{"compound": "Zn2TiSnO6", "space_group": "R3", "method": "DFT-LDA", "remark": "doubtful: it includes the strain energy of another functional's geometry", "heat of formation [eV/atom]": -2.2}
{"compound": "GeSiO4(001) slab", "space_group": "P2_1/c", "system": "9.3 Å slab", "method": "PBEsol+D3(BJ)", "conduction band minimum below the vacuum level [eV]": 4.5}